crystal; symmetry; method; result
Sn2Sb2Se5; C2/m; r2SCAN+rVV10; "density 5.80 g/cm³; cohesive energy 3.22 eV per atom; density of states at the Fermi energy 0.05 per eV per atom"
rhodium bismuth hydride Rh3BiH; Pm-3m, #221; r2SCAN; net magnetization 0.00 μB/atom